Simulation summary

orthorhombic perovskite ScVO₃, -0.5% uniaxial strain along [010]; DFT-PBEsol; cell volume per atom 9.9 Å³/atom
Br4 Cr1 Li2 (space group C2/m), -0.8% biaxial strain in the (010) plane; DFT-PBEsol; net spin moment 0.00 μB per atom
Cd2 Mg2 S1 Se3 (space group P3m1); DFT-PBEsol (remark: without LO-TO splitting); highest optical phonon frequency at Γ 351 cm-1
NiAs-type MgTe (space group P63/mmc); DFT (LDA); harmonic mean of the directional hole effective masses 0.280 m₀